Within r2SCAN, monoclinic LaAlTa2O8 (#5) is found to have an a of 6.666 Å, a b of 11.56 Å, a cell parameter along the c axis of 4.950 Å, a crystallographic density D_x of 6.952 g/cm^3, a nearest-neighbor distance averaged over all atoms of 1.923 Å and a lattice angle β of the conventional cell of 124.8 deg. Within r2SCAN, monoclinic HfTi2VO8 (#6) (ε_[100] = +0.8%, uniaxial) is found to have a longest O bond length in the first coordination shell of 2.111 Å and a ⟨ε_⊥⟩ of -0.279 %. Within PBEsol, monoclinic Ti7NiSi8 (#6) is found to have a heat of formation of -0.72 eV per atom. Within PBE, monoclinic Pb6SSe2Te3 (#5) (+0.8% biaxial strain parallel to (100)) is found to have a longest Pb bond length in the first coordination shell of 3.452 Å and an ε_⊥ (normal to the (100) plane) of -0.648 %. tetragonal Li4Fe4As3Bi (#99) (ε_[001] = -2.4%, uniaxial) was studied in PBEsol, where its magnetic moment per atom equals 0.10 μ_B/atom. Within PBE, NaCl-type zirconium monoboride (with the lattice vectors of ZrC) is found to have a K_0 of 250 GPa. orthorhombic AgCuAl2 (#25) (ε_[001] = +3%, uniaxial) was studied in EAM (force field) (remark: doubtful: it relaxed to a cell whose proportions differ from the given one's by over 8%), where its average volume per atom equals 15.9 Å³/atom. Within r2SCAN, MgZnO2 (Pmc21) (+1% uniaxial strain along [100]) is found to have an ε(0) of 7.1. Sr3ZnIrO6 (R-3c) was studied in PBE (remark: doubtful: it includes the strain energy of another functional's geometry), where its heat of formation equals -2.17 eV per atom. Within PET-MAD-S 1.6 (machine-learned potential), a sheet of Sb2SeTe2 (+1.6% biaxial strain in its plane) is found to have a strain energy of 3.655 meV/atom and a mean normal membrane stress (tension positive) of 1.145 N/m. InGa5N2As4 (Pm) was studied in PET-OMAD-S (machine-learned potential) (remark: without LO-TO splitting), where its highest-frequency Γ mode without LO–TO splitting equals 513 1/cm. Within PET-OMAD-S (machine-learned potential), tetragonal AgAl3 (#123) (-3% biaxial strain parallel to (001)) is found to have a strain energy of 17.11 meV/atom and an average in-plane stress (tensile positive) of -5.783 GPa. trigonal SiGe (#156) was studied in PBE, where its Debye temperature from elastic wave velocities equals 445.9 K. Within r2SCAN, trigonal Hf2NbO6 (#164) (+1.5% biaxial strain parallel to (0001)) is found to have an a of 3.590 Å, a cell parameter along the c axis of 8.573 Å, a crystallographic density D_x of 9.475 g/cm^3, a nearest-neighbor distance averaged over all atoms of 2.159 Å, a shortest O nearest-neighbour distance of 2.147 Å and a longest O bond length in the first coordination shell of 2.542 Å. orthorhombic Cr2MoO9 (#65) (with the lattice vectors of W2MoO9) was studied in TPSS, where its D(E) averaged from about 0.4 eV below to about 0.4 eV above E_F equals 0.431 states/eV per atom, its near-E_F spin polarization equals -47.61 % and its largest local magnetic moment (spin contribution) equals 0.475 Bohr magnetons. Within WC, BaMgSi (P4/nmm) is found to have a heat of formation of -0.43 eV per atom.